Calculated properties

| Formula | Symmetry | Method | Result |
|---|---|---|---|
| tetragonal MgMo2S7 | P-42_1m, tetragonal | r2SCAN+rVV10 | energy of formation -0.54 eV per atom |
| tetragonal LiSr2CuO4 | I4/mmm, tetragonal | DFT-r2SCAN | density 4.89 g/cm³; energy above competing phases 2 meV/atom; cohesive energy 4.71 eV/atom |
| γ-Ga | Cmcm | DFT-r2SCAN | energy of formation 0.08 eV per atom |
| hexagonal KZnSb | P6_3/mmc, hexagonal | DFT-HSE06 | calculated band gap 1.42 eV |
| cubic GdCu | Pm-3m, cubic | DFT-r2SCAN | energy of formation -0.17 eV per atom |
| cubic KLiSiF6 | F-43m, cubic | an estimate of Eu²⁺'s light (r2SCAN+U ΔSCF and a learned potential's force constants) | estimated Stokes shift of Eu²⁺ 0.16 eV; estimated width of Eu²⁺'s emission band at 300 K 156 meV |
| tetragonal Cs2LiIr3Ga4 (001) surface | I4/mmm, tetragonal | DFT-PBE | surface energy 0.02 J/m² |
| monoclinic B2S2O9 | C2, monoclinic | r2SCAN+rVV10 | density 2.81 g/cm³; energy above competing phases -56 meV/atom; cohesive energy 5.20 eV/atom |
| CeRhGe | Pnma | DFT-r2SCAN | density 8.96 g/cm³; energy above competing phases 25 meV/atom; cohesive energy 5.38 eV/atom; states at Fermi level 0.45 per eV per atom |
| orthorhombic Ag2PdO2 | Immm, orthorhombic | r2SCAN+rVV10 | density 8.81 g/cm³; energy above competing phases 29 meV/atom; cohesive energy 3.64 eV/atom |
| tetragonal CaLa2S3F2 (112) surface | I4/mmm, tetragonal | DFT-r2SCAN | surface energy 0.63 J/m² |
| L12 La3In | - | r2SCAN+rVV10 | energy of formation -0.39 eV per atom |